Computed values

PET-OMat-S (machine-learned potential) gives CsYTe2 in R3m, #160 a ΔEf of -1.41 eV atom⁻¹.
HSE predicts that SrSiSO6 in P312, #149 (remark: doubtful: it includes the strain energy of another functional's geometry) has a ΔEf of -2.08 eV atom⁻¹.
BEEF-vdW gives YH2S2Cl in P2_1/m, #11 a ΔEf of -1.21 eV atom⁻¹.
GGA-PBEsol gives Ca4Sc4Ga2O13 in I-42m, #121 a ΔEf of -2.90 eV atom⁻¹.